Calculated properties

C7H9N (Fdd2, no. 43); r2SCAN+D3(BJ) (remark: doubtful); hole effective mass m_h* harmonically averaged over directions: 3.576 mₑ
Ge6SSe3Te2 (P3m1, no. 156), +3% biaxial strain in the (0001) plane; vdW-DF3-opt1; theoretical VBM–CBM gap: 0.61 eV
Zr2CrTi2Mn (Cmcm, no. 63); HSE06 (remark: doubtful: it relaxed to a cell whose proportions differ from the given one's by over 8%); average DOS within approximately ±0.4 eV of the Fermi level: 0.653 states/eV per atom
Y4PSe2S (P2/m, no. 10); mBEEF; reflectivity R(λ = 589 nm): 44.55 %; refractive index at a wavelength of 589 nm: 0.941; k at 589 nm: 1.738; refractive index at a wavelength of 193 nm: 2.178; k at 193 nm: 1.706
Mn3CoPd2 (P4/mmm, no. 123); PET-OMat-S (machine-learned potential); G_H: 44.82 GPa; Hill Young's modulus E_H: 120.5 GPa; elastic stiffness c11: 163.7 GPa; elastic stiffness c12: 90.24 GPa; elastic stiffness c13: 127.9 GPa; elastic stiffness c33: 157.6 GPa
CeLi2Au3 (P4/mmm, no. 123); PBEsol; theoretical VBM–CBM gap: 0.00 eV
Sr3Ga2Cu2O5Se2 (I4/mmm, no. 139); r2SCAN; cell volume per atom: 15.0 Å³ per atom
Mg3In2O6 (R3m, no. 160); LDA; theoretical direct band gap: 1.518 eV